Computed values

clean AlN(10-10), surface N atom (bonded to 4 Al; 0.1 Å below the adsorbate-free surface's top heavy atom) beside the adsorbed product of the step MoO2Cl2 → MoO2Cl* + Cl*, coverage 1.08 per nm²; r²SCAN+rVV10 (remark: the product may have lower forms); shortest N-Al bond distance: 1.87 Å; longest N–Al bond: 1.93 Å